Simulation summary

With DFT (r2SCAN), we obtain for the (118) face of Lu2Ru10Sn5Ta2Ti (I4/mmm) a specific surface energy of 2.15 J/m2.